Calculated properties

crystal  case  method  remark  log10 of the forward rate constant in s⁻¹ (200 °C)  log10 of the forward rate constant in s⁻¹ (300 °C)  log10 of the forward rate constant in s⁻¹ (400 °C)  log10 of the backward rate constant in s⁻¹ (300 °C, per site at unit coverages)
reaction Ru(C6H6)(chd)* → Ru(cyclo[CCHCHCHCHCH])(chd)* + H* on Ru(0001) precovered with 3.8 CO per nm²  1.59 nm² cell, chd: 1,3-cyclohexadiene  harmonic transition-state theory on optB88-vdW//rev-vdW-DF2  the same calculation in rev-vdW-DF2 missed its lab check on clean surfaces' barriers  4.8  6.4  7.4  -13.8